[HSE06] Fe3Ni4 (space group R3) (remark: doubtful: it includes the strain energy of another functional's geometry): ΔHf = -0.11 eV per atom
[HISS] AgBiZn (space group C2/m), (010)-plane biaxial strain: -1.2%: calculated bandgap = 0.00 eV
[PBEsol] BCoFe2Mg (space group P4/mmm): lowest q = 0 optical phonon frequency ν_opt (minus sign if imaginary) = 52.91 1/cm
[PBEsol] Ge3MoW4 (space group I4/mcm), fixed Nb4MoGe3 cell: second-order elastic constant C33 = 271.8 GPa, second-order elastic constant C44 = 59.75 GPa, νH = 0.321, polycrystalline longitudinal sound velocity = 4.472 km s⁻¹, vt (polycrystal) = 2.297 km s⁻¹, θD from elastic constants = 304.1 K
[rVV10] F4O2Os (space group P61), (0001)-plane biaxial strain: +1.5%: ΔE vs. the undeformed cell = 0.727 meV per atom, ⟨σ∥⟩ (tension positive) = 0.526 GPa
[SevenNet-0 (machine-learned potential)] Co2NiSn (space group P4/mmm): ΔHf = -0.02 eV per atom
[HSE06+D3(BJ)] C2N2S (space group Pbca): me* = 1.54 m_0
[HSE06+D3(BJ)] stibnite Sb2S3 (space group Pnma): calculated Eg^dir = 1.982 eV [measured: smallest direct gap 1.72 eV (single crystal, optical absorption)]
[PBEsol] AlB3Sb4 (space group R3m): calculated bandgap = 0.00 eV
[r2SCAN+rVV10] AgNiTi4 (space group P4/mmm), (110)-plane biaxial strain: +1%: density of electronic states g(E) within roughly 0.2 eV on either side of the Fermi level = 0.674 states/eV per atom, ΔE vs. the undeformed cell = 1.560 meV per atom, ⟨σ∥⟩ (tension positive) = 1.529 GPa
[PBEsol] Be4FeGe (space group F-43m): ΔHf = -0.12 eV per atom
[optPBE-vdW] CoGaRuZr (space group F-43m): bulk modulus = 177 GPa
[SOGGA] ordered Sn0.75Si0.25 (space group Imm2), at a pressure of 1.5 GPa: volume = 29.4 Å³ per atom
[PBEsol+DMFT] CoLiSiZr (space group P-43m): largest paramagnetic-state d-shell local moment at long times = 0.705 Bohr magnetons, largest instantaneous d-electron local moment = 1.460 Bohr magnetons, effective mass enhancement = 1.620
[PBEsol] MgMnRh2 (space group R-3m): ΔHf = -0.27 eV per atom
[PET-OMat-S (machine-learned potential)] CoFeMn10Pd4 (space group C2/m) (remark: without LO-TO splitting): ω_max(Γ) = 272 1/cm
[PBEsol] Cl5ScSn (space group Immm): calculated bandgap = 2.07 eV
[PET-OMAD-S (machine-learned potential)] LaOs2Cd2C (space group P4/mmm): second-order elastic constant C44 = 75.06 GPa, νH = 0.283, polycrystalline longitudinal sound velocity = 4.724 km s⁻¹, vt (polycrystal) = 2.600 km s⁻¹, θD from elastic constants = 331.7 K
[r2SCAN] Cu4MnSi2S7 (space group C2): me* = 1.62 m_0
[MACE-MPA-0+D3(BJ) (machine-learned potential)] BCl5H3NSiSn (space group P21/m): lowest q = 0 optical phonon frequency ν_opt (minus sign if imaginary) = 26.49 1/cm
[rMS-RPBEl] HfMoO6Sr2 (space group Fm-3m), fixed Ba2HfMoO6 cell (remark: doubtful: the cells may be in different spin or electronic states, so their differences needn't come from the stated change): density of electronic states g(E) within roughly 0.2 eV on either side of the Fermi level = 0.325 states/eV per atom
[r2SCAN+rVV10] CaSb2Sc (space group I4/mmm), (001)-plane biaxial strain: +1.2%: density of electronic states g(E) within roughly 0.2 eV on either side of the Fermi level = 0.688 states/eV per atom, ΔE vs. the undeformed cell = 1.982 meV per atom, ⟨σ∥⟩ (tension positive) = 1.067 GPa
[r2SCAN+D3(BJ)] trigonal selenium, +4.5% [11-20] uniaxial strain, lateral dimensions fixed: me* = 0.25 m_0
[r2SCAN] Rh8Ga (space group I4/mmm): ΔHf = -0.10 eV per atom
[DSH] carbon ditelluride (space group Pbcn), at a pressure of 1.5 GPa: calculated Eg^dir = 1.044 eV
[r2SCAN-L] orthorhombic potassium niobate, sheared by +1.5% between the [001] and [100] axes (remark: doubtful): harmonic average of the effective mass of holes over crystal directions = 1.710 m_0
[PBEsol] C4TiV2W (space group C2/m): lowest q = 0 optical phonon frequency ν_opt (minus sign if imaginary) = 85.38 1/cm
[LDA] GeHgLi2S2Se2 (space group Fmm2), (001)-plane biaxial strain: +1%: me* = 0.16 m_0
[PBEsol] Li2SnF6 (space group P321), +1% biaxial strain in the (10-10) plane: volume = 11.7 Å³ per atom
[HSE12s] A7 phosphorus, (0001)-plane biaxial strain: -3%: density of electronic states g(E) within roughly 0.2 eV on either side of the Fermi level = 0.152 states/eV per atom, mean magnitude of the group velocity on the Fermi surface = 8.409 10⁵ m/s
[PET-OMAD-S (machine-learned potential)] CGe2Si (space group R3m): volume = 15.9 Å³ per atom
[PBEsol] C5Hf2Nb2W (space group R3m), at a pressure of 1.5 GPa: volume = 11.2 Å³ per atom